bare α-MoO3(010), ligand transfer O* + WOF4 → O-WOF3* + F*, which hands F to a top Mo atom (originally bonded to 6 O), 1.29 nm² cell; r2SCAN+rVV10 (remark: the slab may be too thin); r(F–Mo) for the newly formed bond, product 1.90 angstrom; r(W–O) for the newly formed bond, product 1.95 angstrom